Computed values

1. Ag3 Hf1 Na1 S4 [P-43m]: DFT (LDA) electron effective mass m* 0.28 m0